With rev-vdW-DF2, we obtain for an ordered monolayer of the thiol C6H6S (R-SH → RS* + ½ H2, R = phenyl) on bare Ta(110) (4.35 molecules per nm², 2 per cell) a mean number of adsorbate–substrate bonds of 4 per molecule and an average adsorbate–substrate bond length d(S–Ta) of 2.63 Å.

With CCSD(T)//ωB97X-D3(BJ), we obtain for the gas-phase dissociative ionization e⁻ + InMe(NH3) → InMe + NH3⁺ + 2 e⁻ (remark: not checked against measurements) a reaction threshold energy from thermochemistry at 0 K of 10.44 eV.

Calculations on an In atom (bonded to 3 Cl, and to 2 O of the surface) of intact adsorbed InCl3 on am-InGaZnO4 with a surface OH concentration of 6.9 per nm² (coverage 0.86 per nm²) with HSE06 ΔSCF on r2SCAN+rVV10 geometries (remark: its lab check passed, but had no case like this; one small patch, and a learned potential made the glass; the surface is metastable, as it has a lower form; partly dissociated, with a bond stretched by over 18%; a bond of the surface opens) yield an In 3d5/2 chemical shift referenced to the substrate's own In 3d5/2 line of 1.35 eV.

With r2SCAN-D4//ωB97X-D3(BJ), we obtain for the splitting of a free WFCl5 molecule into neutral WCl5 and F fragments (remark: not checked against measurements) a bond dissociation energy (BDE) at 0 K of 4.15 eV.

With HSE06-D3(BJ)//r2SCAN+rVV10, we obtain for the reaction [C2H3O2]* + WCl5 → Cl* + [C2H3O2]WCl4 at a full inhibitor layer of acetic acid (bound by AcOH + OH* → C2H3O2* + H2O; 3.4 per nm²), less one molecule per cell, on amorphous SiO2 film surface with an areal OH density of 4.1/nm² (1.45 nm² cell) (remark: not checked against measurements; an unconfirmed saddle; one patch of a glass that a learned potential made; the slab has a lower form) an energy of the transition state with respect to the separated reactants of 0.57 eV and an activation energy from the adsorbed state of 1.84 eV.

With ωB97X-D3(BJ), we obtain for the exchange reaction Ga(CH3)3(g) + AlI3(g) → Ga(CH3)2I(g) + Al(CH3)I2(g) a newly formed Ga–I bond distance in product 1 of 2.49 Å, a Mayer bond index for the Ga-I bond formed in the first product of 1.03, a net atomic charge of Ga in the first product by Hirshfeld partitioning of 0.47 e, an interatomic distance R(Al-C) of the newly created bond in the second product of 1.93 Å, a Mayer bond order between the newly bonded Al and C atoms in the second product of 1.14 and a partial atomic charge of aluminum in the second product (Hirshfeld method) of 0.44 e.

With transition-state theory on HSE06-D3(BJ)//r2SCAN+rVV10 with a CCSD(T) cluster correction, we obtain for the etch step (*Si)GeH2Cl + HF(g) → *SiH + GeH2ClF(g) (HF breaking the last Ge-Si back bond) on H-Si(111) surface with each top Si atom singly terminated (1.15 nm² cell) (remark: r2SCAN+rVV10 missed its lab check on barriers) a log10 of the rate of passage through the TS in s⁻¹ per free site from the gas-phase reactant at 1 Torr and 25 °C of -32.4, a log10 of the rate of passage through the TS in s⁻¹ per free site from the gas-phase reactant at 1 Torr and 250 °C of -17.3, a log10 of the rate of passage through the TS in s⁻¹ per free site from the gas-phase reactant at 1 Torr and 600 °C of -9.1, a log₁₀ of the surface reaction rate constant k (s⁻¹) from the adsorbed state at 25 °C of -26.7 and a log₁₀ of the surface reaction rate constant k (s⁻¹) from the adsorbed state at 250 °C of -10.1.

With ωB97M-V//ωB97X-D3(BJ), we obtain for the gas-phase dissociation SeHEt⁺ → SeEt + H⁺ (remark: not checked against measurements) an energy change on dissociation at 0 K of 7.87 eV.

Calculations on the isolated neutral S–Lu diatomic system (lowest electronic state found, head-on collision, by centre-of-mass energy) with scalar-relativistic Hartree-Fock (remark: not checked against measurements) yield a distance of closest approach r0 at E = 1 eV of 1.808 Å, a distance of closest approach r0 at E = 3 eV of 1.739 Å, a distance of closest approach r0 at E = 10 eV of 1.581 Å, a distance of closest approach r0 at E = 30 eV of 1.344 Å, a distance of closest approach r0 at E = 100 eV of 1.053 Å and a distance of closest approach r0 at E = 300 eV of 0.810 Å.

Calculations on peracetic acid oxidation of the Ge-H bond of the germanium model cluster GeH(GeH3)2-H in water (3 further explicit waters, etchant at 1 mol/L, one-step oxidation) with ωB97M-V/C-PCM//B3LYP-D4 (remark: this method missed its lab check; B3LYP-D4 and ωB97M-V disagree, so the saddle may be misplaced; probably too high, as this functional overestimates saddles with a long O-O bond; ωB97M-V's barriers for Ge and SiGe are far above those from measured etch rates) yield a maximum Gibbs energy rise from the reactants or any minimum to a later transition state at 25 °C of 142.8 kJ mol⁻¹ and a log₁₀(k_TST/s⁻¹) per bond (25 °C, [etchant] = 1 M) of -12.2.

With LC-ωPBE-D3(BJ)/SMD//B3LYP-D4 with no outer waters, we obtain for the aqueous conversion of [Si(C2H2O3)(OH)2(H2O)] (trigonal bipyramidal, singlet, ligand bound by 1 alcohol O and 1 carboxyl O) to [Si(C2H3O3)(OH)3] (tetrahedral, singlet, ligand bound by 1 alcohol O, protonated at carboxyl O) (balanced by liquid water; ligand, in any protonation state: glycolate) (remark: not checked against measurements) a ΔG° at 25 °C of -11.4 kJ mol⁻¹.

Calculations on the aqueous conversion of [CeCl(H2O)7]²⁺ (square antiprismatic, doublet) to [CeCl(H2O)6]²⁺ (pentagonal bipyramidal, doublet) (balanced by liquid water) with ωB97M-V/SMD//B3LYP-D4 with 12 explicit outer waters and a learned potential's vibrations (remark: not checked against measurements; unsure by about 10 kJ/mol) yield a ΔG° at 25 °C of 12.0 kJ mol⁻¹.

With PBEsol on HSE06 geometries, we obtain for a N(i) center in Ga1 N1 (charge +2, spin 1/2, about C1 symmetry, nucleus: Ga with 4 N at 1.88 to 2.05 Å, 2.7 Å from the atom with the most spin) a ⁶⁹Ga quadrupolar coupling constant CQ of 65.7 MHz and a net unpaired spin inside the atomic Voronoi polyhedron of 0.036 electrons.

Calculations on the isolated neutral K–Hf diatomic system (lowest electronic state found, spin-unrestricted) with scalar-relativistic r2SCAN yield a net number of unpaired electrons at 0.3 Å of 3, a net number of unpaired electrons at 0.35 Å of 3, a net number of unpaired electrons at 0.4 Å of 3, a net number of unpaired electrons at 0.45 Å of 1, a net number of unpaired electrons at 0.5 Å of 1 and a net number of unpaired electrons at 0.6 Å of 3.

Calculations on the (Mg(Al)–H(i)) defect complex in Al1 N1 (in its lowest form at each charge) with DD-r2SCAN (remark: not checked against measurements) yield a lowest eigenvalue of the elastic dipole tensor in charge state 0 (positive for lattice expansion) of 6.9 eV, a middle principal value of the elastic dipole tensor Pij at q = 0 (positive = expands the crystal) of 9.4 eV and a maximum eigenvalue of the elastic dipole tensor Pij for q = 0 (positive = expansive) of 11.1 eV.

With PBE0-D3(BJ)//ωB97X-D3(BJ), we obtain for the gas-phase dissociative ionization e⁻ + MoOCl(NEtMe) → MoCl(NEtMe) + O⁺ + 2 e⁻ (remark: not checked against measurements; a ground state's spin is unsure) a reaction threshold energy from thermochemistry at 0 K of 20.16 eV.